First-principles data

TiMnO₄ (#66), neutral O vacancy (V_O) (next to 1 Mn and 2 Ti), cell size N_atoms = 36
functional: DFT-HSE06
calculated widest band gap in the vicinity of the Fermi level: 1.386 eV
calculated energy separation between the highest filled and lowest empty states: 1.193 eV
cell spin magnetic moment: 18 μB
maximum spin magnetic moment on a single atom: 3.320 μB

MgCu₈In₃ (#156), neutral In vacancy (V_In) (next to 12 Cu, 3 In and 1 Mg), 36-atom supercell, referenced to the pure elements
functional: r2SCAN+SOC
remark: doubtful: it includes the strain energy of another functional's geometry
defect formation energy: 1.29 eV